Computed values

Formula; Space group; System; Functional; Result
W2N; P63/mmc; -0.8% biaxial strain in the (0001) plane; PET-OMAD-S (machine-learned potential); "strain energy 2.646 meV/atom; average in-plane stress (σ_xx + σ_yy)/2 (tensile > 0) -4.547 GPa"
BaH2CdO2Cl2; P3m1; -; DFT-PBEsol; "single-crystal elastic constant C13 30.04 GPa; single-crystal elastic constant C33 57.88 GPa; single-crystal elastic constant C44 12.59 GPa; Poisson's ratio from the Hill-averaged bulk and shear moduli 0.417; longitudinal sound velocity v_l (polycrystalline) 3.490 km s⁻¹; polycrystalline transverse sound velocity 1.320 km s⁻¹"